formula & space group & system & functional & remark & result \\
\hline
zinc-blende Si$_{0.5}$Ge$_{0.5}$ & - & Cu-for-Si substitution (Cu$_{\mathrm{Si}}$), ordered alloy, charge state -2, S = 1/2, approximately Cs symmetry & r²SCAN on HSE06 geometries & - & net spin magnetization summed over all Cu sites 0.20 electrons; net spin magnetization summed over all Ge sites 0.50 electrons; net spin magnetization summed over all Si sites 0.30 electrons \\
beta-Ga$_{2}$O$_{3}$ & - & Cu-for-Ga substitution (Cu$_{\mathrm{Ga}}$), defect charge -1, S = 1/2, Ga position (6 × O, d$_{avg}$ = 2.00 Å), ~C1 point symmetry & DFT-HSE06 & - & net spin magnetization summed over all Cu sites 0.80 electrons; net spin magnetization summed over all Ga sites 0.01 electrons; net spin magnetization summed over all O sites 0.20 electrons \\
tetragonal SrTiO3 & I4/mcm & Cu on Ti's site, charge -2, spin 1/2, about C1 symmetry & DFT-HSE06 & some of the distortion may be the host's own & net spin magnetization summed over all Cu sites 0.79 electrons; net spin magnetization summed over all O sites 0.18 electrons; net spin magnetization summed over all Sr sites 0.00 electrons; net spin magnetization summed over all Ti sites 0.03 electrons \\
monoclinic HfO$_{2}$ & P2$_{1}$/c, no. 14 & interstitial Cu atom (Cu$_{\mathrm{i}}$), 0 charge state, S = 1/2, symmetry close to C1 & PBEsol on HSE06 geometries & this charge is never the stable one & net spin magnetization summed over all Cu sites 0.25 electrons; net spin magnetization summed over all Hf sites 0.37 electrons; net spin magnetization summed over all O sites 0.37 electrons \\
rutile TiO2 & P42/mnm & Cu on Ti's site, charge -2, spin 1/2, about C2h symmetry & PBEsol on HSE06 geometries & - & net spin magnetization summed over all Cu sites 0.58 electrons; net spin magnetization summed over all O sites 0.42 electrons; net spin magnetization summed over all Ti sites 0.01 electrons \\
monoclinic ZrO2 & P21/c & Cu on Zr's site, charge 0, spin 1/2, about C1 symmetry & PBEsol on HSE06 geometries & - & net spin magnetization summed over all Cu sites 0.00 electrons; net spin magnetization summed over all O sites 1.02 electrons; net spin magnetization summed over all Zr sites -0.03 electrons \\
bixbyite In$_{2}$O$_{3}$ & - & Cu-for-In substitution (Cu$_{\mathrm{In}}$), defect charge +1, S = 3/2, In position (6 × O, d$_{avg}$ = 2.18 Å), ~C1 point symmetry & PBEsol on HSE06 geometries & the ground state is unsure; not a gapped ground state in this method & net spin magnetization summed over all Cu sites 0.89 electrons; net spin magnetization summed over all In sites 0.00 electrons; net spin magnetization summed over all O sites 2.11 electrons \\
wurtzite GaN & - & Cu-for-Ga substitution (Cu$_{\mathrm{Ga}}$), -1 charge state, S = 1/2, symmetry close to Cs & DFT-HSE06 & - & net spin magnetization summed over all Cu sites 0.73 electrons; net spin magnetization summed over all Ga sites 0.01 electrons; net spin magnetization summed over all N sites 0.26 electrons \\